Computed values

compound	case	theory	remark	cross section at the 1st of 3 maxima in the O K-edge NEXAFS spectrum [Mb]	σ_peak (O K-edge, 2nd of 3 peaks) [Mb]	O K-edge absorption cross section at the 3rd of 3 peaks [Mb]
amorphous mixed oxide of indium, gallium and zinc in the atomic proportions 1:1:2	O atom (neighbours Ga at 1.87 Å (which has 4 O), Zn at 2.00 Å (4 O), In at 2.04 Å (4 O); 2.48 Å from the defect) at an O vacancy (charge +2; the missing O was bonded to 1 In, 1 Ga and 1 Zn; nearest metals In at 2.2 Å, Ga at 2.3 Å, Zn at 2.4 Å, Zn at 3.2 Å and Zn at 3.3 Å), convolved with a 1 eV broadening function, energies calibrated on the observed peak of ZnO	LAK with a full core hole on r2SCAN geometries	not checked against measurements; a learned potential made the glass	0.39	1.04	0.42